{"compound": "amorphous phase of In-Ga-Zn-O with 5:1:3 cation stoichiometry", "system": "O atom (bonded to 2 In and 2 Zn; 3.04 Å from the defect) at interstitial H (charge +1; as a hydroxyl; nearest metals In at 2.6 Å, In at 2.6 Å, In at 2.7 Å, In at 2.7 Å and In at 2.8 Å)", "method": "LAK on r²SCAN geometries", "remark": "such values missed their lab check; a learned potential made the glass", "nuclear quadrupole coupling constant C_Q of ¹⁷O [MHz]": 2.98}
{"compound": "amorphous phase of In-Ga-Zn-O with 2:3:1 cation stoichiometry", "system": "O atom (bonded to 1 In, 2 Ga and 1 Zn; 2.72 Å from the defect) at an O vacancy (charge 0; the missing O was bonded to 3 In; nearest metals In at 1.8 Å, In at 2.0 Å, In at 2.5 Å, Zn at 3.4 Å and Ga at 3.5 Å)", "method": "LAK on r²SCAN geometries", "remark": "such values missed their lab check; a learned potential made the glass", "nuclear quadrupole coupling constant C_Q of ¹⁷O [MHz]": 1.77}